Calculated properties

With r2SCAN+rVV10 on rev-vdW-DF2 geometries, we obtain for an ordered monolayer of the alcohol C18H38O (R-OH → RO* + H*, R = octadecyl, H* on a surface anion) on pristine (010) surface of β-Ga$_{2}$O$_{3}$ (surface density 2.91 molecules per nm², 2 in each cell) (remark: not checked against measurements; the uncoated surface has a lower, rebuilt form) an energy of reaction per attached molecule starting from the unfunctionalised substrate and the gas (negative if downhill) of -3.57 eV.
Calculations on an ordered monolayer of the thiol C12H10S (R-SH → RS* + ½ H2, R = biphenyl-4-yl) on clean Ta(110) single-crystal surface (surface density 3.72 molecules per nm², 2 in each cell) with rev-vdW-DF2 (remark: not checked against measurements; a packing with broken molecules is lower, so the layer may not last) yield an energy of reaction per attached molecule starting from the unfunctionalised substrate and the gas (negative if downhill) of -3.38 eV and a ΔE$_{rxn}$ per unit area (vs uncoated surface + gas, negative if exothermic) of -12.6 eV/nm².